{"formula": "B2 NiMn", "sg": "#221", "case": "using the NiGa cell parameters", "xc": "DFT (PBE)", "avg. NN distance rNN [Å]": 2.528, "avg. NN distance at the Mn site (8 neighbors) [Å]": 2.528}
{"formula": "Sr5SnO6", "case": "isolated sheet", "xc": "DFT (PBE)", "avg. NN distance rNN [Å]": 2.319, "vertical distance between the top and bottom atoms [Å]": 1.958, "lattice parameter a [Å]": 4.703, "b-axis lattice constant [Å]": 12.52, "avg. NN distance at the Sr site (4 neighbors) [Å]": 2.419}
{"formula": "TiGeO4", "sg": "#115", "case": "using the HfGeO4 cell parameters", "xc": "DFT (PBE)", "avg. NN distance rNN [Å]": 1.904, "avg. NN distance at the Ti site (4 neighbors) [Å]": 1.899}
{"formula": "Rb2Cs2PBr", "sg": "R-3m", "case": "on the lattice of Rb2Cs2PCl", "xc": "DFT (PBE)", "avg. NN distance rNN [Å]": 3.452, "avg. NN distance at the Br site (8 neighbors) [Å]": 3.771}
{"formula": "Si7Ge3Sn4", "sg": "#160", "case": "+3% biaxial strain parallel to (10-10), zero out-of-plane strain", "xc": "DFT (PBEsol)", "avg. NN distance rNN [Å]": 2.513, "min. Ge–1NN distance [Å]": 2.448, "distance from germanium to the furthest atom in its first coordination sphere [Å]": 2.608}
{"formula": "ordered W0.5Mo0.5Te2", "case": "isolated sheet", "xc": "DFT (PBEsol)", "avg. NN distance rNN [Å]": 2.708, "vertical distance between the top and bottom atoms [Å]": 3.617, "lattice parameter a [Å]": 3.495, "b-axis lattice constant [Å]": 6.051, "avg. NN distance at the Te site (3 neighbors) [Å]": 2.709}
{"formula": "Ba2ScTaO6", "sg": "#38", "case": "uniaxial strain ∥ [010]: +1%, transverse dimensions constant", "xc": "DFT (PBE)", "avg. NN distance rNN [Å]": 2.168, "min. O–1NN distance [Å]": 1.951, "distance from oxygen to the furthest atom in its first coordination sphere [Å]": 2.234}
{"formula": "ordered In0.5Ga0.5P", "sg": "#8", "case": "uniaxial strain ∥ [100]: +1.5%, transverse dimensions constant", "xc": "DFT (PBE)", "avg. NN distance rNN [Å]": 2.446, "min. P–1NN distance [Å]": 2.368, "distance from phosphorus to the furthest atom in its first coordination sphere [Å]": 2.580}
{"formula": "Fe2CoNi", "sg": "#47", "case": "uniaxial strain ∥ [010]: +1%, transverse dimensions constant", "xc": "DFT (PBEsol)", "avg. NN distance rNN [Å]": 2.486, "min. Co–1NN distance [Å]": 2.486, "distance from cobalt to the furthest atom in its first coordination sphere [Å]": 2.503}
{"formula": "BST50", "sg": "#123", "case": "-1.5% biaxial strain parallel to (110), zero out-of-plane strain", "xc": "r2SCAN meta-GGA", "avg. NN distance rNN [Å]": 2.105, "min. O–1NN distance [Å]": 1.914, "distance from oxygen to the furthest atom in its first coordination sphere [Å]": 1.982}
{"formula": "Zn6S5Se", "sg": "#115", "case": "uniaxial strain ∥ [110]: +4.5%, transverse dimensions constant", "xc": "DFT (PBEsol)", "avg. NN distance rNN [Å]": 2.368, "min. S–1NN distance [Å]": 2.360, "distance from sulfur to the furthest atom in its first coordination sphere [Å]": 2.362}
{"formula": "ordered AlP0.25Sb0.75", "sg": "#115", "case": "sheared by +4.5% between the [001] and [110] axes", "xc": "DFT (PBEsol)", "avg. NN distance rNN [Å]": 2.559, "min. P–1NN distance [Å]": 2.442, "distance from phosphorus to the furthest atom in its first coordination sphere [Å]": 2.469}
{"formula": "Sc3Ta3Al2N2", "sg": "#38", "case": "uniaxial strain ∥ [100]: +3%, transverse dimensions constant", "xc": "DFT (PBEsol)", "avg. NN distance rNN [Å]": 2.306, "min. N–1NN distance [Å]": 2.147, "distance from nitrogen to the furthest atom in its first coordination sphere [Å]": 2.295}
{"formula": "Cs2AgGaBr6", "sg": "#225", "case": "using the Cs2AgInBr6 cell parameters", "xc": "DFT (PBE)", "avg. NN distance rNN [Å]": 2.936, "avg. NN distance at the Ga site (6 neighbors) [Å]": 2.636}
{"formula": "CuInSTe", "sg": "#24", "case": "sheared by +1.2% between the [100] and [010] axes", "xc": "DFT (PBE)", "avg. NN distance rNN [Å]": 2.471, "min. Te–1NN distance [Å]": 2.630, "distance from tellurium to the furthest atom in its first coordination sphere [Å]": 2.805}
{"formula": "PdSi", "sg": "Pnma", "case": "on the lattice of NiSi", "xc": "DFT (PBEsol)", "avg. NN distance rNN [Å]": 2.307, "avg. NN distance at the Pd site (10 neighbors) [Å]": 2.465}
{"formula": "YGaBN3", "sg": "#8", "case": "using the InGaBN3 cell parameters", "xc": "DFT (PBEsol)", "avg. NN distance rNN [Å]": 1.735, "avg. NN distance at the Y site (4 neighbors) [Å]": 2.217}
{"formula": "WMoS4", "case": "sheet, +0.75% biaxial strain in its plane", "xc": "DFT-LDA", "avg. NN distance rNN [Å]": 2.389, "vertical distance between the top and bottom atoms [Å]": 3.102, "min. S–1NN distance [Å]": 2.387, "distance from sulfur to the furthest atom in its first coordination sphere [Å]": 2.393}
{"formula": "Ba2ZrRuO6", "sg": "P4/mmm", "case": "on the lattice of Sr2ZrRuO6", "xc": "r2SCAN meta-GGA", "avg. NN distance rNN [Å]": 2.167, "avg. NN distance at the Ba site (12 neighbors) [Å]": 2.865}
{"formula": "iron carbide", "sg": "#62", "case": "-2.4% biaxial strain parallel to (001), zero out-of-plane strain", "xc": "DFT (PBEsol)", "avg. NN distance rNN [Å]": 1.932, "min. Fe–1NN distance [Å]": 1.921, "distance from iron to the furthest atom in its first coordination sphere [Å]": 1.944}
{"formula": "h-BN", "sg": "P63/mmc", "case": "+2.25% shear strain between [11-20] and [1-100]", "xc": "rev-vdW-DF2", "avg. NN distance rNN [Å]": 1.441, "min. N–1NN distance [Å]": 1.441, "distance from nitrogen to the furthest atom in its first coordination sphere [Å]": 1.458}
{"formula": "LaNdH6", "sg": "#166", "case": "+1.5% biaxial strain parallel to (0001), zero out-of-plane strain", "xc": "DFT-LDA", "avg. NN distance rNN [Å]": 2.282, "min. La–1NN distance [Å]": 2.363, "distance from lanthanum to the furthest atom in its first coordination sphere [Å]": 2.375}
{"formula": "zirconium silicate", "sg": "#65", "case": "using the ZrTiO4 cell parameters", "xc": "DFT (PBEsol)", "avg. NN distance rNN [Å]": 1.941, "avg. NN distance at the Si site (6 neighbors) [Å]": 1.926}
{"formula": "La2PbTiO6", "sg": "#148", "case": "+3.6% biaxial strain parallel to (0001), zero out-of-plane strain", "xc": "DFT (PBE)", "avg. NN distance rNN [Å]": 2.174, "min. Pb–1NN distance [Å]": 2.637, "distance from lead to the furthest atom in its first coordination sphere [Å]": 2.637}
{"formula": "HfZr2S6", "case": "isolated sheet, ΔL/L0 = +3% along the in-plane direction orthogonal to a shortest lattice vector, other dimensions clamped", "xc": "DFT (PBEsol)", "avg. NN distance rNN [Å]": 2.545, "vertical distance between the top and bottom atoms [Å]": 2.856, "min. Hf–1NN distance [Å]": 2.534, "distance from hafnium to the furthest atom in its first coordination sphere [Å]": 2.548}
{"formula": "Hg3Zn3SeTe5", "sg": "P3m1", "case": "+1.5% biaxial strain in the (0001) plane, other dimensions held", "xc": "r2SCAN meta-GGA", "avg. NN distance rNN [Å]": 2.701, "min. Hg–1NN distance [Å]": 2.685, "distance from mercury to the furthest atom in its first coordination sphere [Å]": 2.834}
{"formula": "SiGe7", "sg": "Pmm2", "case": "+2.25% shear strain between [100] and [010]", "xc": "DFT (PBE)", "avg. NN distance rNN [Å]": 2.465, "min. Si–1NN distance [Å]": 2.439, "distance from silicon to the furthest atom in its first coordination sphere [Å]": 2.451}
{"formula": "Ba2InBi", "sg": "Amm2", "case": "+3.6% shear strain between [100] and [001]", "xc": "DFT (PBE)", "avg. NN distance rNN [Å]": 3.421, "min. Bi–1NN distance [Å]": 3.163, "distance from bismuth to the furthest atom in its first coordination sphere [Å]": 3.189}
{"formula": "NbWMo2S8", "sg": "#8", "case": "uniaxial strain ∥ [010]: +2.4%, transverse dimensions constant", "xc": "PBE+D3(BJ)", "avg. NN distance rNN [Å]": 2.408, "min. W–1NN distance [Å]": 2.390, "distance from tungsten to the furthest atom in its first coordination sphere [Å]": 2.422}
{"formula": "ordered GeS0.5Te0.5", "sg": "#8", "case": "uniaxial strain ∥ [010]: -4.5%, transverse dimensions constant", "xc": "DFT (PBEsol)", "avg. NN distance rNN [Å]": 2.589, "min. Ge–1NN distance [Å]": 2.526, "distance from germanium to the furthest atom in its first coordination sphere [Å]": 3.087}
{"formula": "ordered PdSi0.5Ge0.5", "sg": "#26", "case": "using the Ni2SiGe cell parameters", "xc": "DFT (PBE)", "avg. NN distance rNN [Å]": 2.367, "avg. NN distance at the Pd site (10 neighbors) [Å]": 2.545}
{"formula": "NbMoS2Se2", "sg": "#156", "case": "+1.6% biaxial strain parallel to (0001), zero out-of-plane strain", "xc": "PBE+D3(BJ)", "avg. NN distance rNN [Å]": 2.487, "min. Se–1NN distance [Å]": 2.551, "distance from selenium to the furthest atom in its first coordination sphere [Å]": 2.596}